[EAM (force field)] tetragonal CoCuAl2 [P4/mmm], external pressure of 2 GPa: lowest optical phonon at the zone centre (negative if imaginary) = 157.4 cm⁻¹
[PBE] cubic BN, external pressure of 1.5 GPa: mean electron mass = 0.39 electron masses